First-principles data

Al2 Ga1 P3 [Imm2, no. 44], uniaxially strained by +2% along [100], zero transverse strain
functional: GGA-PBEsol
lowest optical phonon at the zone centre (negative if imaginary): 112.1 cm⁻¹
mean electronic relative permittivity: 9.118
long-wavelength refractive index (mean over directions): 3.020

HfPdCu4 [F-43m]
functional: r2SCAN-L
volume: 13.5 Å³/atom

Ca2 Cd1 Sr1 [P4mm, no. 99]
functional: r²SCAN
phonon-limited resistivity at 300 K: 19.3 μΩ cm

Al1 Nb1 [Fd3̄m, no. 227]
functional: r2SCAN+D3(BJ)-ATM
volume: 16.5 Å³/atom

ReMoS4 [Amm2]
functional: rVV10
formation energy: -0.67 eV/atom

O3 Sn1 Ti1 [P2₁/m, no. 11]
functional: GGA-PBEsol
transverse speed of sound in a polycrystal: 2.372 km/s
elastic Debye temperature: 324.0 K

LiAg2NbSe4 [P-42m]
functional: PBE0
volume: 30.6 Å³/atom

Cd3Hg2Se5 [I-4m2], -1% uniaxial strain along [100]
functional: HSE
volume: 29.1 Å³/atom